{"formula": "K3Mn5Al2O14", "sg": "Cm", "xc": "r2SCAN+rVV10", "density [g/cm³]": 3.58, "energy above competing phases [meV/atom]": 14, "cohesive energy [eV/atom]": 5.19}
{"formula": "TaMoCrC", "sg": "P4mm", "xc": "r²SCAN", "density [g/cm³]": 10.89, "energy above competing phases [meV/atom]": 45, "cohesive energy [eV/atom]": 6.48, "states at Fermi level [per eV per atom]": 0.32}
{"formula": "marcasite-type NiSe2", "sg": "Pnnm", "observed": "density = 6.72 g/cm³ (kullerudite, calculated from X-ray cell)", "xc": "r2SCAN+rVV10", "density [g/cm³]": 6.53, "energy above competing phases [meV/atom]": 8, "cohesive energy [eV/atom]": 3.78}
{"formula": "ZrRuSb", "sg": "F-43m", "xc": "r²SCAN", "density [g/cm³]": 8.29, "energy above competing phases [meV/atom]": 60, "cohesive energy [eV/atom]": 5.51, "states at Fermi level [per eV per atom]": 1.32}
{"formula": "Zn2Ir2MgY", "sg": "Imm2", "xc": "r²SCAN", "density [g/cm³]": 10.37, "energy above competing phases [meV/atom]": 4, "cohesive energy [eV/atom]": 4.43, "states at Fermi level [per eV per atom]": 0.50}
{"formula": "Ga2NiSb3", "sg": "Imm2", "xc": "r2SCAN+rVV10", "density [g/cm³]": 5.93, "energy above competing phases [meV/atom]": 230, "cohesive energy [eV/atom]": 3.23, "states at Fermi level [per eV per atom]": 0.55}
{"formula": "VMnO3", "sg": "Cmcm", "xc": "r2SCAN+U", "density [g/cm³]": 3.45, "energy above competing phases [meV/atom]": 8}
{"formula": "Y2Te2S", "sg": "Pbcn", "xc": "r2SCAN+rVV10", "density [g/cm³]": 5.01, "energy above competing phases [meV/atom]": 64, "cohesive energy [eV/atom]": 5.22}